DFT results

formula, system, theory, remark, ΔE relative to AbA BaB stacking [meV per unit cell], distance from the top atomic plane of the lower layer to the bottom atomic plane of the upper layer [angstrom]
antiparallel bilayer of H-WTe2 with its upper layer shifted 5/6 of the cell's long diagonal from AbA AcA stacking, "sites lettered from the bottom, anions in capitals, AbA BaB is at 1/3", r2SCAN+rVV10, not checked against measurements, 68.93, 4.016
a bilayer of H-MoSeTe (Te-Mo-Se from the bottom) on H-MoSeTe (Se-Mo-Te from the bottom) with its upper layer shifted 5/12 of the cell's long diagonal from AbA AcA stacking, "sites lettered from the bottom, anions in capitals, AbA BaB is at 1/3", r2SCAN+rVV10, not checked against measurements, 14.61, 3.684